Simulation summary

Rb3Sr2UO6 in C2/m, at 300 K; r2SCAN+U; median phonon mean free path for heat conduction: 17 nm; median vg of heat-carrying phonons: 2.2 km s⁻¹; median heat-carrier lifetime: 8.4 ps
SiAsSe3 in R-3, at 300 K; r2SCAN+rVV10; median phonon mean free path for heat conduction: 25 nm; median vg of heat-carrying phonons: 2.1 km s⁻¹; median heat-carrier lifetime: 9.4 ps
ZnLa2O4 in Pnma, T/K = 600; r²SCAN; median phonon mean free path for heat conduction: 24 nm; median vg of heat-carrying phonons: 2.3 km s⁻¹; median heat-carrier lifetime: 9.0 ps
AlSbO3 in R-3, at 600 K; r2SCAN+rVV10; median phonon mean free path for heat conduction: 89 nm; median vg of heat-carrying phonons: 3.3 km s⁻¹; median heat-carrier lifetime: 20 ps
AlMgON in Pca21, T/K = 300; r²SCAN; median phonon mean free path for heat conduction: 130 nm; median vg of heat-carrying phonons: 4.9 km s⁻¹; median heat-carrier lifetime: 24 ps
CrTeS4 in P2/m, T/K = 300; r2SCAN+rVV10; median phonon mean free path for heat conduction: 60 nm; median vg of heat-carrying phonons: 3.1 km s⁻¹; median heat-carrier lifetime: 17 ps
Ba3MgNb2O9 in P-3m1, at 600 K; r²SCAN; median phonon mean free path for heat conduction: 14 nm; median vg of heat-carrying phonons: 3.0 km s⁻¹; median heat-carrier lifetime: 4.0 ps
MgBiO3 in R3, T/K = 600; r²SCAN; median phonon mean free path for heat conduction: 23 nm; median vg of heat-carrying phonons: 2.6 km s⁻¹; median heat-carrier lifetime: 6.8 ps
Ge3Te2Se in P3m1, T/K = 300; r2SCAN+rVV10; median phonon mean free path for heat conduction: 9.7 nm; median vg of heat-carrying phonons: 1.6 km s⁻¹; median heat-carrier lifetime: 5.4 ps
BaLi2SiSe4 in I-42m, T/K = 600; r2SCAN+rVV10; median phonon mean free path for heat conduction: 13 nm; median vg of heat-carrying phonons: 2.0 km s⁻¹; median heat-carrier lifetime: 6.0 ps
AlLaTeO6 in P-31c, T/K = 600; r²SCAN; median phonon mean free path for heat conduction: 11 nm; median vg of heat-carrying phonons: 2.9 km s⁻¹; median heat-carrier lifetime: 4.1 ps
GaInZnO4 in R3m, T/K = 300; r²SCAN; median phonon mean free path for heat conduction: 130 nm; median vg of heat-carrying phonons: 3.1 km s⁻¹; median heat-carrier lifetime: 40 ps
ScNaS2 in R-3m, T/K = 600; r²SCAN; median phonon mean free path for heat conduction: 5.8 nm; median vg of heat-carrying phonons: 3.0 km s⁻¹; median heat-carrier lifetime: 1.9 ps
RuSbAs in Pmn21, at 600 K; r²SCAN; median phonon mean free path for heat conduction: 26 nm; median vg of heat-carrying phonons: 2.5 km s⁻¹; median heat-carrier lifetime: 11 ps
MgRbP in P4/nmm, T/K = 600; r2SCAN+rVV10; median phonon mean free path for heat conduction: 18 nm; median vg of heat-carrying phonons: 2.4 km s⁻¹; median heat-carrier lifetime: 6.4 ps
V3O2F5 in Immm, T/K = 600; r2SCAN+U; median phonon mean free path for heat conduction: 37 nm; median vg of heat-carrying phonons: 3.1 km s⁻¹; median heat-carrier lifetime: 9.6 ps